According to r2SCAN, the BiGaF6(11-20) surface in R-3, rhombohedral (F termination above 2 F) has a mean of the two principal surface stresses (tension positive) of 0.0 N/m.
According to r2SCAN, the YRhPtSi2(001) surface in P4/nmm, tetragonal (Si termination above 2 Rh and, on the other side, Y termination above Pt) has a mean surface excess energy per unit area of 1.74 J/m^2 and an average tensile surface stress (τ_11 + τ_22)/2 of 0.2 N/m.
At the r²SCAN with HSE06 band edges level, a F atom occupying an O lattice site in CuInW2O8 in C2/c, monoclinic (at (0.13, 0.32, 0.1), Wyckoff 8f, defect E_form minimized over allowed chemical potentials) shows an energy of defect formation with the Fermi level at the gap centre of 1.21 eV.
According to r²SCAN+rVV10 with HSE06 band edges, a Nb-on-Ag antisite defect in Ag3NbSe2S2 in Cmm2, orthorhombic (Wyckoff 2a (0, 0, 0), at the chemical potential limit that most favors the defect) has an energy of defect formation with the Fermi level at the gap centre of 2.79 eV.
Experiment gives K2TeCl6 (phase not stated) a density of 2.645 g/cm³. According to r²SCAN+rVV10, cubic K2TeCl6 has an energy above the ground-state hull of 15 meV per atom, an energy of cohesion of 2.87 eV atom⁻¹, a crystallographic density D_x of 2.75 g/cc and a heat of formation with spin-orbit effects included of -1.501 eV atom⁻¹.
According to r2SCAN, a chemically disordered alloy of LuAg2Au2 in I4/m, tetragonal has a formation enthalpy of -0.5 eV atom⁻¹.
At the r²SCAN with HSE06 band edges level, a C atom occupying an O lattice site in Li4UO5 in I4/m, tetragonal (at (0, 0, 0.5) on the 2b Wyckoff position) shows a (4+/3+) transition level above the valence band of 1.56 eV, a (4+/3+) transition level below the conduction band of 2.47 eV, a (0/−) acceptor level above the valence band of 2.83 eV, a (0/−) acceptor level below the conduction band of 1.21 eV, a (−/2−) double acceptor level above the valence band of 3.07 eV and a (−/2−) double acceptor level below the conduction band of 0.96 eV.
At the r²SCAN with HSE06 band edges level, a Si-on-Zn antisite defect in Ba2ZnSi2O7 in C2/c, monoclinic (in the growth environment that most promotes this defect) (remark: further charges may be stable) shows a ΔE_f(q = +2) with the Fermi energy at the VBM of -5.89 eV, a ΔE_f(q = +1) with the Fermi energy at the VBM of -0.86 eV and a ΔE_f(q = 0) with the Fermi energy at the VBM of 3.46 eV.
At the r2SCAN level, the (101) surface of vysotskite (PdS) in P42/m, tetragonal (Pd termination above 2 S, from the bulk band edges) shows a valence band maximum below the vacuum level of 5.7 eV.
According to r2SCAN, a neutral In vacancy in InAlN2 in Pmc21 (In-rich) has an E_f of 6.1 eV.
According to r2SCAN, huanzalaite (MgWO4) has a spin-orbit-corrected cohesive energy E_coh of 6.09 eV atom⁻¹.
According to r2SCAN, the Cs2CuF6(101) surface in I4/mmm, tetragonal (Cs termination above 3 F, from the bulk band edges) has an EA of 7.0 eV.